We ran HSE06 ΔSCF on r2SCAN+rVV10 geometries on an F atom (bonded to 2 Ti of the surface) of reacted HF (split into F (on Ti) and H (on O)) on hydroxylated anatase TiO₂(001) surface (4.7 terminal OH/nm²) (adsorbed at a surface density of 0.78 × 10¹⁴ per cm²) (remark: not checked against measurements; the real surface's full reconstruction is left out; other products may be lower) and found that its F 1s core-electron binding energy shift (ΔCEBE) relative to F bound to H in an isolated HF molecule is -5.08 eV.

When an F atom (bonded to Ge of the surface; one of 3 alike) of reacted ClF3 (split into Cl (on Ge) and 3 × F (on Ge)) on pristine p(2×2)-reconstructed Ge(100) with buckled dimers (adsorbed at a surface density of 0.78 × 10¹⁴ per cm²) is calculated with HSE06 ΔSCF on r2SCAN+rVV10 geometries (remark: not checked against measurements; other products may be lower), the F 1s chemical shift referenced to gas-phase ClF₃, mean of 3 F bonded to Cl is -4.44 eV.

When an F atom (bonded to 3 Ta of the surface; one of 2 alike) of reacted MoF6 (split into F4Mo (on Ta) and 2 × F (on Ta)) on Ta(110) (clean surface) (adsorbed at a surface density of 0.81 × 10¹⁴ per cm²) is calculated with PBEsol ΔSCF on r2SCAN+rVV10 geometries (remark: not checked against measurements; other products may be lower), the F 1s BE shift (after adding the work function of the surface without adsorbates, reference: F attached to Mo in MoF₆ vapor) is -2.85 eV.

When an F atom (in ClF; bonded to Cl) of reacted ClF3 (split into ClF2 (on Ru) and F (on Ru)) on (0001) surface of ruthenium with every fcc hollow occupied by one hydrogen atom (adsorbed at a surface density of 0.99 × 10¹⁴ per cm²) is calculated with PBEsol ΔSCF on r2SCAN+rVV10 geometries (remark: not checked against measurements; other products may be lower), the ΔEB(F 1s) + Φ(adsorbate-free surface), relative to the average over 3 F bonded to Cl in gaseous ClF₃ is -4.86 eV.